1. O2Ti in C2/m: PBEsol ion-clamped dielectric constant 6.90, lowest optical phonon frequency at Γ 58 cm⁻¹, maximum phonon frequency ω_max at Γ (with NAC) 793 cm⁻¹, largest principal value of Z*(Ti) 7.51 e, largest principal refractive index 2.82 [observed: O2Ti (rutile, P42/mnm): electronic permittivity = 7.37 (weighted mean over directions)]
2. AlBr4Na in I-42m: r2SCAN ion-clamped dielectric constant 2.76
3. C3N4 in I-42m: r2SCAN ion-clamped dielectric constant 5.08, lowest optical phonon frequency at Γ 658 cm⁻¹, maximum phonon frequency ω_max at Γ (with NAC) 1308 cm⁻¹, mean wavenumber of the polar vibrational modes 982 cm⁻¹
4. Ge3TeI2Br2 in C2: r2SCAN ion-clamped dielectric constant 7.56, lowest optical phonon frequency at Γ 11 cm⁻¹, maximum phonon frequency ω_max at Γ (with NAC) 211 cm⁻¹, mean wavenumber of the polar vibrational modes 39 cm⁻¹
5. SrMgZn4P4 in P21/m: r2SCAN ion-clamped dielectric constant 10.28, lowest optical phonon frequency at Γ 70 cm⁻¹, maximum phonon frequency ω_max at Γ (with NAC) 348 cm⁻¹, mean wavenumber of the polar vibrational modes 131 cm⁻¹
6. HInS2 in R3m: r2SCAN ion-clamped dielectric constant 4.95, lowest optical phonon frequency at Γ 145 cm⁻¹, maximum phonon frequency ω_max at Γ (with NAC) 2400 cm⁻¹, mean wavenumber of the polar vibrational modes 180 cm⁻¹
7. Br4Na2Zn in I-42m: r2SCAN ion-clamped dielectric constant 2.56
8. B3Ca4NaO9 in Ama2: r2SCAN ion-clamped dielectric constant 2.96, minimum optical vibrational frequency 47 cm⁻¹, maximum phonon frequency ω_max at Γ (with NAC) 1378 cm⁻¹, Pekar factor 1/ε∞ − 1/ε_0 0.271
9. CsBOS in R3m: r2SCAN ion-clamped dielectric constant 2.86
10. monoclinic BLiO2: r2SCAN ion-clamped dielectric constant 2.50, minimum optical vibrational frequency 101 cm⁻¹, maximum phonon frequency ω_max at Γ (with NAC) 1602 cm⁻¹, Pekar factor 1/ε∞ − 1/ε_0 0.204
11. Al3F12Li2Na in C2/c: r2SCAN ion-clamped dielectric constant 1.68
12. LaNaSe2 in R-3m: r2SCAN ion-clamped dielectric constant 5.30, lowest optical phonon frequency at Γ 106 cm⁻¹, maximum phonon frequency ω_max at Γ (with NAC) 213 cm⁻¹
13. ordered Zr0.5Ti0.5S3 in Pm: r2SCAN ion-clamped dielectric constant 8.23
14. Be7N6Si in Pc: r2SCAN ion-clamped dielectric constant 4.37, minimum optical vibrational frequency 202 cm⁻¹, maximum phonon frequency ω_max at Γ (with NAC) 1124 cm⁻¹, wavenumber span over which the real part of the dielectric function ε1 is negative, within 770 to 1250 cm⁻¹ 132 cm⁻¹
15. B2MoO6 in Cm: r2SCAN ion-clamped dielectric constant 3.33
16. Cl4Zr in Fdd2: r2SCAN ion-clamped dielectric constant 3.52